Computed values

crystal & symmetry & system & theory & result \\
\hline
Mg3Sn5O8 & Pm, #6 & - & r²SCAN+D3(BJ) & lattice constant a 4.405 Å; lattice constant b 3.927 Å; lattice constant c 14.12 Å \\
TiMnCoPt & F-43m, #216 & substitutional Nb on the Ti site (NbTi), 1 in 8 & PBEsol & lattice constant a 6.024 Å; mean distance from the doped site to its 8 nearest neighbours 2.639 Å; change in volume per atom 0.689 % \\
Fe7Co & Pmmm, #47 & substitutional Al on the Co site (AlCo), 1 in 4 & PBEsol & lattice constant a 2.802 Å; lattice constant b 3.954 Å; lattice constant c 7.921 Å; mean distance from the doped site to its 8 nearest neighbours 2.466 Å; change in volume per atom 0.495 % \\
CdSnO2 & Pm & - & r²SCAN+rVV10 & lattice constant a 6.537 Å; lattice constant b 3.361 Å; lattice constant c 9.523 Å \\
AgAl3As2Te2 & P-4m2, #115 & substitutional Se on the Te site (SeTe), 1 in 8 & r2SCAN & lattice constant a 4.120 Å; lattice constant c 12.36 Å; mean distance from the doped site to its 4 nearest neighbours 2.550 Å; change in volume per atom -1.367 % \\
chalcopyrite silver aluminium diselenide & - & substitutional In on the Al site (InAl), 1 in 10 & r2SCAN & lattice constant a 6.015 Å; lattice constant c 11.02 Å; mean distance from the doped site to its 4 nearest neighbours 2.592 Å; change in volume per atom 1.284 % \\
Al2B3P4As & R3m, #160 & - & r2SCAN & lattice constant a 3.495 Å; lattice constant c 43.91 Å; density 3.059 g/cm³; mean distance to the nearest neighbour 2.089 Å; shortest distance between two atoms 1.956 Å \\
ordered In0.125Ga0.875P & R3m, #160 & substitutional Sb on the P site (SbP) (site 8 of 8), 1 in 24 & HSE06 & lattice constant a 3.920 Å; lattice constant c 76.99 Å; mean distance from the doped site to its 4 nearest neighbours 2.577 Å; change in volume per atom 1.486 % \\